{"formula": "amorphous Ta2O5 with 4.7 OH per nm²", "case": "reaction Ru(PhEt)(Et-chd) → Ru(PhEt)* + Et-chd (Ru(PhEt)(Et-chd) = (1-ethyl-1,4-cyclohexadiene)(ethylbenzene)ruthenium), 1.27 nm² cell", "xc": "r2SCAN+rVV10", "remark": "one patch of a glass that a learned potential made; the slab has a lower form", "length of the Ru-O bond created by the reaction, measured in the product [Å]": 2.22}
{"formula": "hydroxylated m-HfO2(-111) (2.3 terminal OH nm⁻², 2.3 bridging OH nm⁻²)", "case": "reaction O-H* + RuCp2 → O-Ru(C5H5)* + CpH (first ligand exchange), 1.31 nm² cell", "xc": "r2SCAN+rVV10", "remark": "the reference surface relaxed to a lower form", "Ru-O internuclear distance across the new bond in the optimized product structure [Å]": 1.91}